According to r2SCAN+rVV10, polar Pca2₁ ZrO2 with cation-site Gd and anion-site F fractions of 12.5% and 6.25% respectively (all stresses relaxed to zero, one SQS model Zr28Gd4O60F4, homogeneous (not domain-wall) switching with polar and spacer layers swapped) (remark: this method missed its lab check; real films switch at far lower fields) has a forward-switching intrinsic Ec, from the steepest gradient of the energy–polarization path of 10.1 MV/cm and an intrinsic coercive field from max. dE/dP along the path, backward switching of 5.0 MV/cm.
According to HSEsol, the O–Al complex (ON–AlSi) in sinoite (Si2N2O) (ground-state structure at each charge state q) (remark: not checked against measurements) has a lowest principal value of the force dipole tensor at defect charge q = 0 (positive when it dilates the crystal) of 0.2 eV, an intermediate principal elastic dipole component, charge 0 (sign convention: positive = expansive) of 2.7 eV and a highest principal component of the elastic dipole tensor, P_max (charge state 0, positive for expansion of the host) of 5.4 eV.
At the r2SCAN on HSE06 geometries level, the Mn–Al complex (MnGa–AlGa) in hexagonal GaN (charge +1, spin 3/2, about C1 symmetry, nucleus: Ga with 4 N at 1.93 to 2.00 Å, 3.22 Å from the atom with the most spin) (remark: the isotropic part lacks core polarization; in a test radical the isotropic part was over 25% off the all-electron value) shows a gallium-69 contact hyperfine constant of 31.8 MHz and an axial hyperfine coupling constant b of ⁶⁹Ga (with A∥ = a + 2b) of 1.89 MHz.
According to RPBE on r2SCAN geometries, Mn diffusion via vacancies in AuAl2 (Fm-3m) (substituting for Al, as a complex with a vacant Al site) (remark: the same calculation in r2SCAN missed its lab check) has an activation energy of diffusion at a fixed vacancy concentration of 0.84 eV.